At the r²SCAN and HSE06 level, Sr2TbRuO6 [P2_1/c, #14] shows a static permittivity of 22.0. At the r²SCAN level, Sc2Zr3Fe2 [C2/m, #12] shows a volume of 19.9 Å³/atom. According to r²SCAN+U and HSE06, FeIn2AlO6 [R3, #146] has a static permittivity of 14.8. At the r²SCAN level, AgZnGaS3 [Cm, #8] (remark: signs depend on the cell's orientation) shows a Pockels coefficient (r11) of 3.93 pm/V, a Pockels coefficient (r33) of -2.36 pm/V, a Pockels coefficient (r31) of -1.96 pm/V, a Pockels coefficient (r53) of -1.87 pm/V, a Pockels coefficient (r51) of -1.31 pm/V and a Pockels coefficient (r13) of -1.15 pm/V. At the r²SCAN level, MgZn2S3 [Cmc2_1, #36] (at 600 kelvin) shows a frequency below which heat is carried (50%) of 45 cm-1 and a frequency below which heat is carried (90%) of 105 cm-1. At the r²SCAN with spin–orbit coupling level, electrons in NaSmS2 [R-3m] shows a highest power factor over relaxation time (300 K) of 12 ×10¹⁰ W/(m K² s), a highest power factor over relaxation time (600 K) of 33 ×10¹⁰ W/(m K² s) and a highest power factor over relaxation time (900 K) of 60 ×10¹⁰ W/(m K² s). According to r²SCAN with spin–orbit coupling, positive charge carriers (holes) in Tl2SnCl6 [Fm-3m, #225] has a Seebeck coefficient at 300 K (doping 1e+18 per cm³) of 742 μV/K, a Seebeck coefficient at 300 K (doping 1e+19 per cm³) of 544 μV/K, a Seebeck coefficient at 300 K (doping 1e+20 per cm³) of 347 μV/K and a Seebeck coefficient at 300 K (doping 1e+21 per cm³) of 157 μV/K. According to r²SCAN, MgMnN2 [R-3m, #166] (at 600 kelvin) has a frequency below which heat is carried (50%) of 175 cm-1 and a frequency below which heat is carried (90%) of 386 cm-1. According to r²SCAN with spin–orbit coupling, positive charge carriers (holes) in C6H12MgO14P2 [P-1, #2] (remark: The holes are so heavy that they may hop rather than move in bands, which the calculation assumes) has a Seebeck coefficient at 900 K (doping 1e+18 per cm³) of 794 μV/K, a Seebeck coefficient at 900 K (doping 1e+19 per cm³) of 595 μV/K, a Seebeck coefficient at 900 K (doping 1e+20 per cm³) of 397 μV/K and a Seebeck coefficient at 900 K (doping 1e+21 per cm³) of 194 μV/K. According to r²SCAN, Ba2HfTiN4 [P4mm, #99] (at 600 kelvin) has a frequency below which heat is carried in 100 nm grains (50%) of 81 cm-1 and a frequency below which heat is carried in 100 nm grains (90%) of 433 cm-1. According to r²SCAN, cubic perovskite CsCdF3 [Pm-3m] has a static permittivity of 8.1. At the r²SCAN+U level, HoMnO3 [Pnma, #62] shows a vibrational free energy (50 K) of 63 meV/atom, a vibrational free energy (100 K) of 61 meV/atom, a vibrational free energy (200 K) of 52 meV/atom, a vibrational free energy (298 K) of 35 meV/atom, a vibrational free energy (600 K) of -53 meV/atom and a vibrational free energy (1000 K) of -226 meV/atom.